crystal; symmetry; case; functional; remark; result; expt.
Ga1 P1 Sb1 Sr2(010) surface; P21/m; 4.4 Å film; DFT (LDA); -; calculated minimum vertical band gap 0.292 eV; -
Mo1 Nb1 Ru6; P4/mmm; W substitutional on Nb, 1 in 4; r2SCAN+SOC; -; D(E) averaged from about 0.4 eV below to about 0.4 eV above E_F 0.963 states/eV per atom; -
orthorhombic KCNS(010) surface; -; 9.9 Å film; DFT-PBEsol; -; CBM depth below vacuum 1.83 eV; -
CsY2F7; Cmmm; neutral F vacancy (site 3 of 3), 40-atom cell, from the pure elements; DFT-HSE06; -; E_form 6.64 eV; -
CaV2O6 (calcium metavanadate); C2/m; Cr substitutional on vanadium, 25% Cr; WC; -; "cell spin magnetic moment 1 μB; maximum site-projected spin moment 0.884 μB"; -
Cu1 Ga1 Ir1 Zn1; -; film with its surfaces parallel to the (100) planes, about 10 Å thick, with Li for the outermost Cu; DFT-PBEsol; -; "mean NN distance 2.572 Å; thickness excluding van der Waals radii 8.020 Å; nearest-neighbor distance between a substituted site and the rest of the film 2.723 Å"; -
GaAl2N3; Cc; -; GW (G0W0@HSE06); -; median optical excitation energy 10.55 eV; -
In3 Mg3 Pd1 Rh2; P-62m; Ag substitutional on Rh, 1 in 6; SG4; -; D(E) averaged from about 0.4 eV below to about 0.4 eV above E_F 0.431 states/eV per atom; -
Cr1 I1 Te2; C2/m; 2D sheet, 1 layer; r2SCAN+D3(BJ); -; "m_h* (harmonic average over directions) 0.350 mₑ; maximum site-projected spin moment 3.289 μB"; -
La3 N1 Zn1; -; film with its surfaces parallel to the (11-20) planes, about 11 Å thick (on the ordered crystal's own axes), with Lu for the outermost La; DFT-PBEsol; -; "mean NN distance 2.516 Å; thickness excluding van der Waals radii 8.910 Å; nearest-neighbor distance between a substituted site and the rest of the film 2.125 Å"; -
Co2 Ni4 Pd1(11-20) surface; R-3m; 6.3 Å film; EAM (force field); -; surface formation energy 1.95 J/m^2; -
Mo2 O6 W1(100) surface; P42/mnm; 7.4 Å film; DFT-r2SCAN; -; "mean NN distance 1.916 Å; slab thickness d between the centres of the outermost atoms 7.487 Å; shortest interatomic distance 1.833 Å"; -
Al3 La1 Sc2(110) surface; P4/mmm; 4.9 Å film; r2SCAN+SOC; -; D(E) averaged from about 0.2 eV below to about 0.2 eV above E_F 0.683 states/eV per atom; -
ordered Sr0.5Ca0.5UO4; P2/m; N substitutional on O (site 2 of 4), 1 in 16; DFT-HSE06; -; "calculated ε(lowest unoccupied) − ε(highest occupied) 1.740 eV; cell spin magnetic moment 1 μB; maximum site-projected spin moment 0.709 μB"; -
PdGeBi; C2/m; (100) surface, 13.1 Å film; DFT-PBEsol; -; D(E) averaged from about 0.2 eV below to about 0.2 eV above E_F 0.406 states/eV per atom; -
Co4 Rh1(101) surface; I4/mmm; 10.1 Å film; DFT-PBEsol; -; surface formation energy 2.74 J/m^2; -
Co6 Hf1 Si6; P6/mmm; -; DFT-PBEsol; without LO-TO splitting; maximum zone-center phonon frequency (no LO-TO splitting) 514 cm^-1; -
Ga1 S8 Ti2 V2(110) surface; Imm2; 9.7 Å film; DFT-HSE06; doubtful; CBM depth below vacuum 5.10 eV; -
Al4 Cu3 Mn1; P4/mmm; neutral Mn antisite on the Cu site (next to 8 Al and 6 Cu), 32-atom cell; DFT-r2SCAN; -; "D(E) averaged from about 0.4 eV below to about 0.4 eV above E_F 0.296 states/eV per atom; spin polarisation near the Fermi level -24.49 %; cell spin magnetic moment 13.5 μB; maximum site-projected spin moment 3.163 μB"; -
Al2 In1 P2 Sb1; Imm2; -; DFT-PBEsol; -; electron effective mass 0.14 mₑ; -
Ag1 Mg1 Pt1 Zr1; F-43m; -; DFT (LDA); -; "D(E) averaged from about 0.2 eV below to about 0.2 eV above E_F 0.708 states/eV per atom; ⟨v_F⟩ 4.195 10⁵ m/s"; -
Ga3 Ir1 Y2; P63/mmc; -; DFT-PBEsol; -; mean atomic volume 18.2 Å³ per atom; -
Cd3 Pb4 Se1 Te6; C2/m; -; DFT-PBEsol; -; formation enthalpy -0.34 eV per atom; -
Ba3 Cr2 S6; R-3c; La substitutional on Ba, 1 in 12; MACE-MPA-0 (machine-learned potential); not the ground state; substitution energy E_sub -0.72 eV; -
As4 B5 Sb1; R3m; neutral missing B atom (site 3 of 5), 30-atom cell, from the pure elements; DFT-PBEsol; -; E_form 2.24 eV; -
CuBSSe; Cc; (010) surface, 7.2 Å film; HISS; -; calculated energy gap 2.68 eV; -
Ir7 Pt1; Fm-3m; neutral missing Ir atom (next to 12 Ir), 32-atom cell, Ir-rich; MS-B86bl; doubtful: it includes the strain energy of another functional's geometry; E_form 2.28 eV; -
N7 Nb4 Ta2 V1; P-6m2; -; vdW-DF3-opt2; -; formation enthalpy -1.36 eV per atom; -
Ti6C5O; C2/m; (010) surface, 4.5 Å film; DFT-r2SCAN; -; "mean NN distance 2.110 Å; slab thickness d between the centres of the outermost atoms 3.061 Å; shortest interatomic distance 2.063 Å"; -
Zr2PdGa; P4/mmm; -; DFT-PBEsol; doubtful; ⟨v_F⟩ 3.921 10⁵ m/s; -
MgZnO2; P-421m; neutral Mg vacancy (site 2 of 2), 32-atom cell; DFT-r2SCAN; -; "mean outward NN displacement Δr around the defect 0.352 Å; greatest distance moved by any host atom 0.356 Å"; -
NbI5 (niobium pentaiodide); P21/c; -; rev-vdW-DF2; doubtful: it includes the strain energy of another functional's geometry; formation enthalpy -0.80 eV per atom; NbI5 (phase not stated): formation enthalpy = -268.6 kJ/mol, or -0.464 eV/atom (298 K)